Calculated properties

crystal, symmetry, system, method, mean nearest-neighbor separation [Å], film thickness (nucleus to nucleus) [Å], shortest interatomic distance d_min [Å]
(010) orthorhombic MgZn2S2Se surface, "Imm2, No. 44", 11.8 Å thick layer, HSE, 2.363, 10.41, 2.282